First-principles data

## calcite-type indium orthoborate
LDA results
remark: doubtful: it includes the strain energy of another functional's geometry
formation energy: -2.3 eV/atom

## Fe2Ag2Sr3O5S2 (#139), neutral Fe monovacancy, periodic cell with 28 atoms
r2SCAN results
remark: not the ground state
net spin moment of the cell: 12.01 μB
largest spin moment on one atom: 3.506 μB

## rock-salt ScSe (Fm-3m), Re substituting for Sc, 6.25% Re
PBEsol results
density of states within about 0.4 eV of the Fermi level: 0.558 states/eV per atom

## B2 ScPt (Pm-3m), (110) surface, 13.8 Å film
HSE06 results
calculated band gap: 0.0 eV
experiment: bulk ScPt (CsCl type, Pm-3m): band gap 0 eV (a metal, no gap)

## Al2InZn2, thin film exposing the (100) face, thickness t ≈ 10 Å (ordered-cell indices), Tl substitution at the outermost In sites
AM05 results
density of states within about 0.2 eV of the Fermi level: 0.414 states/eV per atom

## NbTa2SiC4 (#156)
HSE06 results
remark: doubtful: it includes the strain energy of another functional's geometry
formation energy: 0.0 eV/atom

## CuNi3Pt2 (#123)
EAM (force field) results
bulk modulus: 177 GPa

## yuanjiangite (SnAu)
r2SCAN results
lattice constant a: 4.359 Å
lattice constant c: 5.592 Å
experiment: a = 4.314, c = 5.512 Å (NiAs type)

## GaBa (#166), neutral Ba interstitial, barium-rich, 28 atoms/cell
MACE-MPA-0+D3(BJ) (machine-learned potential) results
formation energy: 1.3 eV

## ordered PtS0.5Se0.75Te0.75 (#6), I incorporated on the Te sublattice (site 2 of 3), 8.33% I doping
rVV10 results
density of states within about 0.4 eV of the Fermi level: 0.349 states/eV per atom

## Ge9C (#160), (11-20) surface, t_film = 5.8 Å
r2SCAN results
calculated band gap: 0.0 eV

## NaCa3Bi2H (Immm), (100) surface, 11.5 Å film
r2SCAN results
work function: 3.4 eV

## zinc-blende MgSe (F-43m)
PBEsol results
calculated band gap: 2.5 eV
experiment: band gap 4.05 eV (zinc blende, 300 K)

## Al3Co3Ru3ZrHf2 (#44)
r2SCAN+rVV10 results
energy of mixing from HfRuCoAl and ZrRuCoAl in the F-43m structure: 0.344 meV/atom

## In6Mg2Sr (#71), (100) surface, t_film = 8.9 Å
TM results
remark: doubtful: it includes the strain energy of another functional's geometry
surface energy: 0.8 J/m2

## bismuth(III) telluride, Br incorporated on the Te sublattice (site 2 of 3) in a sheet, site fraction 1/18
LDA results
remark: doubtful
work function: 4.3 eV

## LiCNS (Pnma), (010) surface, 7.3 Å film
N12-SX results
remark: doubtful: the cells may differ in a second way, such as a distortion that only some of them made, so their differences needn't come from the stated change
ionization energy: 7.1 eV

## InGa2P3 (C2/m), (100) surface, 6.0 Å film
r2SCAN results
ionization energy: 4.8 eV

## LaZrGe (P4/nmm), neutral La vacancy, 24-atom cell
PBEsol results
density of states within about 0.4 eV of the Fermi level: 1.163 states/eV per atom

## HfMgSb (#129), (001) surface, t_film = 14.7 Å
r2SCAN+SOC results
calculated band gap: 0.0 eV

## In4CuAg (#66)
r2SCAN+SOC results
remark: doubtful
density of states within about 0.4 eV of the Fermi level: 0.338 states/eV per atom

## PdCo6 (#166)
r2SCAN results
density of states within about 0.2 eV of the Fermi level: 0.756 states/eV per atom
spin polarisation near the Fermi level: -63.55 %
largest spin moment on one atom: 2.009 μB

## ordered In0.5Ga0.5P0.25As0.75 (#42), neutral In monovacancy, vs. pure elements, 32 atoms/cell
N12 results
remark: doubtful: it includes the strain energy of another functional's geometry
formation energy: 3.3 eV

## ThSi2-type yttrium disilicide, Al incorporated on the Si sublattice, site fraction 1/20
r2SCAN results
density of states within about 0.4 eV of the Fermi level: 0.418 states/eV per atom